Computed values

hybrid DFT (HSE06) run on PdCuAsSe (space group P4/nmm) (remark: without LO-TO splitting) finished: highest-frequency Γ mode without LO–TO splitting = 220 cm-1
SevenNet-l3i5 (machine-learned potential) run on Rh2AgGa3 (space group P4/mmm) (remark: doubtful: it relaxed to a cell whose proportions differ from the given one's by over 8%) finished: lowest optical-branch frequency at the BZ center (negative for an imaginary mode) = 22.53 cm-1
DFT-PBEsol run on TiAgGa (space group P4/nmm) finished: volume = 16.0 A^3/atom
SevenNet-0 (machine-learned potential) run on Li2CdSiSe2Te2 (space group C2) finished: incompressibility = 27 GPa
DFT (LDA) run on Ge3Si2C (space group P3m1) finished: calculated band gap = 0.00 eV
WC run on MgTlBi (space group F-43m) finished: CBM effective mass = 0.17 m0
DFT (r2SCAN) run on Mg2PbHgTe4 (space group P3m1) (remark: without LO-TO splitting) finished: highest-frequency Γ mode without LO–TO splitting = 249 cm-1
DFT (r2SCAN) run on Pd3Cu (space group Pmm2) finished: volume = 14.2 A^3/atom